* bare cubic TaN(100), distorted, reaction MoOF4 → MoOF3* + F*, 1.54 nm² cell: r2SCAN+rVV10 (remark: not checked against measurements; the ideal slab's distortion is peculiar to this cell) final-state energy with products adsorbed, relative to reactants at infinite separation -7.13 eV
* amorphous HfO2 (6.7 OH per nm²) that has undergone O-H* + MoO2Br2 → O-MoO2Br* + HBr, reaction MoO2Br* + H2 → MoHO2* + HBr, 1.19 nm² supercell: optB88-vdW//r2SCAN+rVV10 (remark: not checked against measurements; one patch of a glass that a learned potential made) E_TS − E_IS, with the adsorbed state as initial state (IS) 1.18 eV, saddle-point energy relative to the isolated reactants 1.04 eV, final-state energy with products adsorbed, relative to reactants at infinite separation 0.99 eV, ΔE, separated reactants → separated products 1.44 eV, energy of desorption of the volatile product 0.45 eV
* bare Mo(110), WCl5 adsorbed, 1.12 nm² cell, gas at 10 Pa: transition-state theory on optB88-vdW//r2SCAN+rVV10 (remark: not checked against measurements) log10(θ) at adsorption-desorption equilibrium for the intact molecule, 250 °C, reactions ignored 0.0
* amorphous WO3 with 4.1 OH/nm² (model of the native oxide on W), reaction C4H10O3P* + H2O → BuPO3H2 + OH* at a full inhibitor layer of butylphosphonic acid (bound by BuPO3H2 + OH* → PC4H10O3* + H2O; 1.4 per nm²), 1.46 nm² slab cell, gas phase at 10 Pa: transition-state theory on rev-vdW-DF2//r2SCAN+rVV10 (remark: r2SCAN+rVV10 missed its lab check on layers' densities and losses; one patch of a glass that a learned potential made; with estimated vibrations) E_a,des of the gaseous product at 250 °C (Arrhenius) 1.14 eV, log10(k_des/s⁻¹) of the gaseous product at 250 °C 8.4
* clean tungsten (110) surface, reaction [C2H5O]* + MoF6 → F* + [C2H5O]MoF5* at a full inhibitor layer of ethanol (bound by EtOH → C2H5O* + ½ H2; 6.7 per nm²), less one molecule per cell,, 1.48 nm² slab cell, gas phase at 10 Pa: transition-state theory on optB88-vdW//r2SCAN+rVV10 (remark: not checked against measurements; each molecule is taken to wait as the bound ion; from a constrained structure, not a true saddle; other bonds change too; the reference layer relaxed to a lower form; the top is only an upper limit; the top may be a constrained point on the way into the layer; with estimated vibrations) log10 of the reverse rate constant in s⁻¹ at 400 °C -0.1, log10 of the reaction probability at 400 °C 0.0
* hydroxylated SiO2(101) in the α-cristobalite phase with 4.9 single (Q³) silanol sites per nm², reaction O-[C3H9Si]* + MoCl5 → O-MoCl4* + [C3H9Si]Cl at a full inhibitor layer of (dimethylamino)trimethylsilane (bound by SiMe3(NMe2) + H* → SiC3H9* + C2H7N; 2.5 per nm²), 1.63 nm² supercell: rev-vdW-DF2//r2SCAN+rVV10 (remark: not checked against measurements) final-state energy with products adsorbed, relative to reactants at infinite separation 0.37 eV, ΔE, separated reactants → separated products 0.05 eV
* clean copper (111) surface, HfCl4 adsorbed on a full inhibitor layer of butylsilane (bound by SiH3(nBu) → SiC4H11* + ½ H2; 6.1 per nm²), 1.48 nm² supercell: transition-state theory on optB88-vdW//r2SCAN+rVV10 (remark: not checked against measurements; with estimated vibrations) 150 °C rate constant for desorption as the intact molecule, as log10(k/s⁻¹) 12.5
* TiN(111) ending in a complete oxygen layer at the would-be nitrogen sites, with every third O atom bonded to H, tetrakis(dimethylamido)hafnium adsorbed on a full inhibitor layer of 3-hexyne (bound by hexyne + H* → C6H11*; 3.1 per nm²), less one molecule per cell,, 1.62 nm² slab cell, gas phase at 10 Pa: transition-state theory on optB88-vdW//r2SCAN+rVV10 (remark: not checked against measurements; with estimated vibrations) log10(θ) at adsorption-desorption equilibrium for the intact molecule, 250 °C, reactions ignored -8.1
* Ru(0001), with a quarter layer of O in hcp hollows (2×2), tetrakis(dimethylamido)hafnium adsorbed on a full inhibitor layer of (dimethylamino)trimethylsilane (bound by SiMe3(NMe2) → SiC3H9* + C2H6N*; 1.1 per nm²), less one molecule per cell,, 1.76 nm² cell: transition-state theory on optB88-vdW//r2SCAN+rVV10 (remark: not checked against measurements; with estimated vibrations) Arrhenius activation energy of molecular desorption at 250 °C 2.63 eV, 150 °C rate constant for desorption as the intact molecule, as log10(k/s⁻¹) -8.8, 250 °C rate constant for desorption as the intact molecule, as log10(k/s⁻¹) -2.8, 350 °C rate constant for desorption as the intact molecule, as log10(k/s⁻¹) 1.2
* amorphous TiO2 with 4.1 OH per nm², carrying the product of Ru(acac)2(CO)2 → Ru(acac)2(CO)* + CO, H2 adsorbed, 1.46 nm² supercell: optB88-vdW//r2SCAN+rVV10 (remark: not checked against measurements; one patch of a glass that a learned potential made) E_ads of the molecule (negative = bound) -0.11 eV
* hydroxylated wurtzite ZnO(0001), with 5.6 bridging OH per nm², reaction O-H* + MoCl5 → O-MoCl4* + HCl, 1.08 nm² cell, gas at 10 Pa: transition-state theory on rev-vdW-DF2//r2SCAN+rVV10 (remark: this method missed its lab check on sticking probabilities; a higher saddle may lie on the way; includes a rearrangement of the surface; the polar slab has an unscreened field; the saddle may be that of another motion; with estimated vibrations) log10(k/s⁻¹) from the adsorbed state at 250 °C -1.6
* clean C54-TiSi2(001) surface, reaction Hf(NMe2)4 → C8H23HfN4* + H* (by C-H scission; Hf(NMe2)4 = tetrakis(dimethylamido)hafnium) at a full inhibitor layer of butanethiol (bound by BuSH → C4H9S* + H*; 5.1 per nm²), 1.57 nm² slab cell, gas phase at 10 Pa: transition-state theory on rev-vdW-DF2//r2SCAN+rVV10 (remark: not checked against measurements; a higher saddle may lie on the way; a product has no bond to the surface, and might desorb; an unconfirmed saddle; assumes that the H is carried off; the slab has a lower form; with estimated vibrations) log10 of the net rate per site in s⁻¹ at 150 °C, ignoring competing reactions -41.0, log10 of the net rate per site in s⁻¹ at 250 °C, ignoring competing reactions -34.6, log10 of the net rate per site in s⁻¹ at 350 °C, ignoring competing reactions -30.2